Calculated properties

Neutral O in an interstitial position in HfZrAg [P4/nmm, tetragonal] (24-atom cell, from the pure elements) was studied in MS1 (remark: doubtful: it includes the strain energy of another functional's geometry), where its E_form equals -5.65 eV.

A neutral In vacancy in IrZnIn2 [P63/mmc, hexagonal] (32-atom cell, from the pure elements) was studied in r2SCAN+SOC (remark: doubtful: it includes the strain energy of another functional's geometry), where its E_form equals -0.01 eV.

A neutral Au antisite on the Cu site (next to 12 Cu) in AuCu7 [Fm-3m, cubic] (32-atom cell, Cu-rich) was studied in r2SCAN+SOC, where its E_form equals -0.40 eV.

Within r2SCAN+D3(BJ), a neutral O vacancy (site 1 of 4) in LiSb3O8 [P21/c, monoclinic] (48-atom cell, from the pure elements) is found to have an E_form of 3.60 eV.

Within r2SCAN, a neutral Ti-on-Zn antisite in TiPd3Zn2 [P4/mmm] (24-atom cell, from the pure elements) is found to have an E_form of 0.14 eV.

A neutral Ba vacancy in Ba2TiMoO6 [I4/mmm] (30-atom cell, from the pure elements) was studied in HSE06 (remark: doubtful: it includes the strain energy of another functional's geometry), where its E_form equals 4.23 eV.

Within SCAN+rVV10, a neutral N self-interstitial in HfTi5V2N4 [Pm, monoclinic] (36-atom cell, from the pure elements) (remark: doubtful: it includes the strain energy of another functional's geometry) is found to have an E_form of -3.01 eV.

A neutral Se interstitial in NbMo3Se6Te2 [P3m1] (36-atom cell, from the pure elements) was studied in r2SCAN (remark: doubtful: it includes the strain energy of another functional's geometry), where its E_form equals 1.53 eV.

Within SOGGA, a neutral W vacancy in W2TiMoTe8 [P1, triclinic] (24-atom cell, from the pure elements) (remark: doubtful: it includes the strain energy of another functional's geometry) is found to have an E_form of 2.58 eV.

Within r2SCAN+D3(BJ), a neutral N vacancy in ZnTa2N4 [Fd-3m] (28-atom cell, from the pure elements) is found to have an E_form of 3.20 eV.

A neutral O self-interstitial in Ba3Rh2BiO9 [P-3m1, trigonal] (30-atom cell, from the pure elements) was studied in HSE06 (remark: doubtful: it includes the strain energy of another functional's geometry), where its E_form equals 1.02 eV.

A neutral Ge vacancy in NaInGe2O6 [C2/c] (40-atom cell, from the pure elements) was studied in HSE06, where its E_form equals 9.53 eV.